Simulation summary

formula & functional & length of the breaking Al-O bond in the transition state [Å] & imaginary frequency of the transition state (magnitude, rigid slab) [cm^-1] & transition-state net Bader charge of the adsorbate [e] & zero-point vibrational energy correction to the forward reaction barrier [eV] \\
\hline
dissociation of adsorbed Al(CH$_{3}$O) into adsorbed Al and adsorbed CH$_{3}$O on Al-terminated Al$_{3}$Ta(110) & rev-vdW-DF2 & 2.63 & 112 & -0.67 & -0.04 \\